First-principles data

PtAu2Sn6 [P-31m] by DFT-r2SCAN => n(Pt 5d) per atom summed over filled states 9.0, E_F-referenced center of mass of the occupied Pt 5d partial DOS -3.63 eV, n(Au 5d) per atom summed over filled states 9.5, E_F-referenced center of mass of the occupied Au 5d partial DOS -5.30 eV, n(Sn 5s) per atom summed over filled states 1.6, E_F-referenced center of mass of the occupied Sn 5s partial DOS -6.97 eV